Simulation summary

LAK ΔSCF on r²SCAN geometries gives an O atom (neighbours Ga at 1.87 Å (which has 4 O), Ga at 2.05 Å (5 O), In at 2.10 Å (5 O)) in amorphous In-Ga oxide (In:Ga = 3:1) (defect-free, quenched sample 2) (remark: not checked against measurements; a learned potential made the glass) an O 1s XPS binding energy shift vs. the mean over O atoms in the defect-free film of 0.21 eV.

B3LYP-D4/C-PCM gives the first transition state in the aqueous oxidation of the Si-Si bond of Si(SiH3)F2-SiH3 (a cluster model of silicon) by peracetic acid (3 further explicit waters, etchant at 1 mol/L, multistep oxidation; at this point: Si-O forms and H transfer) a Si(central)–Si(leaving) bond length of 2.349 Å, a magnitude of the imaginary frequency ν‡ of 291 cm⁻¹, a length of the partially formed Si-O bond of 2.144 Å and an attack angle relative to the bond to the leaving group of 84 deg.

r²SCAN with a full core hole gives an O atom (neighbours In at 2.04 Å (which has 5 O), In at 2.06 Å (6 O), In at 2.09 Å (5 O)) in In2O3 in the amorphous state (defect-free, quenched sample 2, 1 eV broadening, energy scale calibrated to ZnO's measured peak) (remark: such values missed their lab check; a learned potential made the glass) an E_onset (O K-edge, σ = 0.25 Mb) of 531.35 eV, a center of mass of the O K-edge XAS spectrum between 528 and 548 eV of 538.26 eV, an O K-edge XANES peak energy (peak 1 of 2) of 533.8 eV and an E_peak (O K-edge XAS, 2nd of 2 peaks) of 537.7 eV.

harmonic transition-state theory on RPBE//rev-vdW-DF2 gives HCOOH(a) → HCO(a) + OH(a) on oxygen-precovered molybdenum (110) at 10.7 O nm⁻² (1.12 nm² cell) (remark: the layer has a lower arrangement that the search missed; the barrier may be far too high, as the path may not begin at the reactant's lowest pose; counts from the reactant's rearranged layer; the top may be too high, as its layer is in a higher form than the reactant's; any barrier to entering the layer is left out) a log10(reaction probability per collision from the gas) at 300 °C, site blocking by the layer ignored of -14.0.

rev-vdW-DF2 gives the conversion of adsorbed RuO(CH3)F3 and adsorbed hydrogen into adsorbed RuOF3 and adsorbed CH4 on Ru(0001) (remark: a much lower path may exist; the saddle is mainly another motion than the bond's breaking) a dTS(Ru-C), breaking bond of 2.10 Å, a d(C–H) at the transition state for the incipient bond of 2.08 Å, an imaginary frequency of the transition state (magnitude, rigid slab) of 37 cm⁻¹, a net Bader charge on the adsorbate in the activated complex of -1.68 e and a zero-point energy correction to the forward activation energy of 0.08 eV.

r²SCAN+rVV10 gives one triplet O2 molecule in amorphous SiCN:H dielectric whose H atomic fraction is 21% (represented by Si46N32C26H28) (at one cell's lowest site, centred 2.49 Å from the nearest atom of the undisturbed glass, closest contact O to H 2.44 Å, at rest) (remark: the glass is a bond-switching model; the search can miss sites where the gas takes an electron or reacts; for the intact gas, which may also react with the glass) an ω_harm of the guest (highest mode, fixed host) of 1590 cm⁻¹, a harmonic wavenumber ν̃ of the 2nd highest guest mode in a rigid glass matrix of 130 cm⁻¹, a 3rd highest harmonic eigenfrequency of the guest with the glass immobilised of 90 cm⁻¹, a 4th largest harmonic wavenumber of the guest species with the host immobilized of 80 cm⁻¹, a 5th largest harmonic wavenumber of the guest species with the host immobilized of 70 cm⁻¹ and a 6th largest harmonic wavenumber of the guest species with the host immobilized of 40 cm⁻¹.

transition-state theory on r²SCAN+rVV10 gives the reaction O-Ga(NMe2)2* + H2O → O-Ga(NMe2)(OH)* + HNMe2 (co-reactant's ligand exchange; following O-H* + Ga(NMe2)3 → O-Ga(NMe2)2* + HNMe2; the grafted Ga is bonded to one O and one OH of the surface) on a-InGaZnO4 with 6.9 OH/nm² (1.16 nm² cell) (remark: this method missed its lab check on barriers; a higher saddle may lie on the way; a lower path may exist; one patch of a glass that a learned potential made) a log₁₀ of the rate of crossing the barrier from the gas, per free site, in s⁻¹, at p = 1 Torr and T = 100 °C of 2.8, a log₁₀ of the rate of crossing the barrier from the gas, per free site, in s⁻¹, at p = 1 Torr and T = 200 °C of 2.8, a log₁₀ of the rate of crossing the barrier from the gas, per free site, in s⁻¹, at p = 1 Torr and T = 300 °C of 2.8, a log₁₀ of the rate of crossing the barrier from the gas, per free site, in s⁻¹, at p = 1 Torr and T = 400 °C of 2.8, a log10 k (s⁻¹) for barrier crossing from the adsorbed state, 100 °C of 4.9 and a log10 k (s⁻¹) for barrier crossing from the adsorbed state, 200 °C of 6.6.

transition-state theory on r²SCAN+rVV10 gives the reaction Ge2H6(g) → GeH3* + GeH3* (dissociative adsorption; the two halves go to facing atoms of two dimer rows) at whichever two nearby dimer atoms give the lowest path (bare Ge and bare Ge) on clean Ge(001)-(2×1) surface, εxx = εyy = −1.5% (2.48 nm² cell) (remark: this method missed its lab check on barriers; a lower path may exist) a log₁₀ of the rate of crossing the barrier from the gas, per free site, in s⁻¹, at p = 1 Torr and T = 300 °C of 0.9, a log₁₀ of the rate of crossing the barrier from the gas, per free site, in s⁻¹, at p = 1 Torr and T = 400 °C of 1.0, a log₁₀ of the rate of crossing the barrier from the gas, per free site, in s⁻¹, at p = 1 Torr and T = 500 °C of 1.1, a log10 k (s⁻¹) for barrier crossing from the adsorbed state, 300 °C of 7.1, a log10 k (s⁻¹) for barrier crossing from the adsorbed state, 400 °C of 7.9 and a log10 k (s⁻¹) for barrier crossing from the adsorbed state, 500 °C of 8.4.

r²SCAN+rVV10 predicts that the reaction MoOF4 → MoOF3* + F* (opening one of the surface's Si-Si bonds) on dimerized Si(100)-(2×1) surface saturated with one H atom per dimer atom (1.18 nm² cell) (remark: this method missed its lab check on barriers; a lower path may exist; a spin crossing wasn't calculated; a structure isn't fully relaxed) has an energy of the transition state with respect to the separated reactants of 0.68 eV.

PBEsol gives the band of the wag of NH2 bonded to Si (mixed with the motion of the slab's own bonds; Si-N stretch of NH2 bonded to Si; 6 modes per cell) on β-Si3N4(10-10) functionalized with NH2 at 4.5/nm² and NH at 4.5/nm² (1.3 nm² cell) (remark: such values missed their lab check in r2SCAN+rVV10; less sure, as it couples to atoms that were held) an intensity-weighted centroid of the harmonic frequencies of 713 cm⁻¹.

HSE06 on r²SCAN geometries gives an O vacancy holding one H (charge 0; as H on metal; the missing O was bonded to 2 Ga; nearest metals Ga at 1.2 Å, Ga at 2.2 Å, Ga at 3.2 Å, Ga at 3.5 Å and Ga at 3.5 Å) in amorphous Ga2O3 (remark: not checked against measurements; a learned potential made the glass; this form is never the stable one in HSE06) a standard deviation σ of the entire In, Ga and H hyperfine pattern in ESR of 61.5 mT, a root-mean-square width of the entire electron spin resonance spectrum arising from indium, gallium and hydrogen hyperfine interactions (neglecting the nucleus that broadens it most) of 9.9 mT and a normalized participation ratio of the spin density (~180-atom cell) of 0.023.

ωB97M-V//r²SCAN+rVV10 gives the reaction BH3(g) + H* → BH2* + H2(g) (exchange with a surface group; the two bonds swap partners) at a surface Si atom on H-terminated Si0.75Ge0.25(001)-(2×1), pseudomorphically strained to Si (−1.0%) (2.36 nm² cell) (remark: not checked against measurements; one random arrangement of the alloy; other bonds change too) an energy of the separated products relative to the separated reactants of 0.09 eV.

ωB97M-V//ωB97X-D3(BJ) gives the dissociation of MoH2Cl into MoH2 and Cl in the gas phase (remark: not checked against measurements) a bond strength (BDE, 0 K) of 3.98 eV.

r²SCAN + a Boltzmann size-effect model predicts that LiPt7 [Fm-3m] ((111) top surface, current in that plane and perpendicular to [10-1], single crystal with fully diffuse surfaces) (remark: not checked against measurements; its bulk resistivity comes from a calculation that missed its lab check) has a resistivity of a 5 nm wide square wire at 295 K of 22.4 μΩ·cm, a resistivity of a 10 nm wide square wire at 295 K of 16.5 μΩ·cm and a resistivity of a 20 nm wide square wire at 295 K of 13.6 μΩ·cm.

transition-state theory on r²SCAN+rVV10 predicts that the reaction Mg-O + HF → Mg-F + H-O of one molecule with one Mg-O bond in MgSiO3 in the amorphous state (at one 3.05 Å bond picked as typical, with the attacked Mg bonded to 5 O, and the leaving O to 2 Si at angles of 77° and 149° to the bond) (remark: not checked against measurements; a learned potential made the glass; other bonds change too; may be several orders of magnitude too high; the search is unsure in glasses with a metal; the attacked bond doesn't fully break; no tunnelling or back reaction) has a log10 of the first-order rate constant in s⁻¹ at 25 °C for a molecule adjacent to the bond of -5.4.

HSE06 gives monoclinic (P21/c) ZrO2 with Gd on 12.5% of the cation sites, Ce on 6.25% of the cation sites and compensating vacancies on 3.12% of the O sites (stress-free, one quasi-random Zr26Gd4Ce2O62 cell) (remark: not checked against measurements; 4f levels left out) a calculated bandgap (counting any defect levels) of 3.98 eV.

r²SCAN+rVV10 predicts that Zn-Si co-doped wurtzite AlN with 16.7% Zn and 16.7% Si on the cation sites ((0001) film at +3% biaxial strain, one quasi-random Al32Zn8Si8N48 cell) has an ECN(N) of 3.7 and an average bond distance of N to its bonded neighbors of 1.891 Å.

r2SCAN gives monoclinic (P21/c) Hf0.5Zr0.5O2 with Ca on 3.12% of the cation sites and compensating vacancies on 1.56% of the O sites (clamped to the polar phase's (111) plane at 0% biaxial strain, in its own lowest orientation, one quasi-random Zr16Hf15CaO63 cell) (remark: not checked against measurements; the monoclinic phase is strongly distorted) a short lattice constant of the pseudocubic cell of 5.089 Å, a pseudocubic lattice parameter bpc, with apc ≤ bpc ≤ cpc of 5.190 Å and a largest pseudocubic lattice parameter of 5.422 Å.

B2GP-PLYP-D3(BJ)//ωB97X-D3(BJ) gives electron ionization of gaseous InCl3(PH3) with neutral loss of InCl3 to leave PH3⁺ and 2 free electrons (remark: not checked against measurements) a thermodynamic energy threshold E_thr at 0 K of 10.48 eV.

LDA predicts that ZrO2 (polar orthorhombic Pca2₁) doped with Ba on 3.12% of the cation sublattice and charge-balanced by vacancies on 1.56% of O sites ((001) film at +1% biaxial strain, one quasi-random Zr31BaO63 cell, uniform polarization reversal through the tetragonal structure) (remark: not checked against measurements; the tetragonal structure is no minimum here, so the path may pass by others) has a polarisation switching barrier of 46.4 meV per formula unit, a reaction energy of polarization switching, E_final − E_initial, without dopant rearrangement of 39.2 meV per formula unit and a Ps = ΔP/2 along the c axis of 46.7 μC/cm2.

PBEsol predicts that Ni3Si [Pm-3m] (remark: not checked against measurements) has a dimensionless electron–phonon coupling λel-ph of 0.106, a transport EPC constant λtr of 0.130 and an ωln (log-averaged phonon frequency) of 18.4 meV.

LC-ωPBE-D3(BJ)/SMD//B3LYP-D4 predicts that the reaction Si(NH2)3(NHSiH3) + H2SO4 → SiH3(NH2) + Si(NH2)3(OS(O)2(OH)) in water (undissociated molecules at 1 mol/L in pure water, no explicit solvent) (remark: checked against only a few measurements) has a free energy of reaction ΔGr (T = 25 °C) of -122.7 kJ/mol.

PBEsol gives anatase TiO2 with 1 In for Ti and 1 Ta for Ti in 8 formula units (lowest arrangement found, stress-free, space group P2, the ideal anatase cell's axes a ≤ b) (remark: not checked against measurements; functionals disagree on whether it's polar; its symmetry isn't settled; includes local shifts around the defects) an average polar displacement of Ti along a of 0.007 Å, a mean Ti polar displacement along the b axis of 0.007 Å and an average Ti polar off-centering along c of 0.000 Å.

r²SCAN+rVV10 gives the reaction O-H* + HfCl4 → O-HfCl3* + HCl (first ligand exchange) on α-cristobalite SiO2(101) with 2.4 OSiMe3 and 2.4 OH per nm² (1.63 nm² cell) a d(Hf-O) of the new bond, product of 1.91 Å.